plasma-free (thermal) ALD of Mo on Mo(110) (dosing order: H2Mo(EtCp)2, (CH3)2NNH2), doses: 10 Pa for 2 s then 100 Pa for 10 s, with 5 s purges by a mean-field microkinetic model on RPBE//rev-vdW-DF2 (worse than guessing on published processes) (remark: this model missed its lab check; the precursor already loosens a ligand as it lands; the model has no sink for the precursor's carbon, so any that stays limits growth; no growth of Mo, with solid Mo2C favoured; that may be false, as this functional puts deposition too far uphill) => net number of Mo atoms deposited per unit area per cycle at 100 °C 0.00 atoms/nm²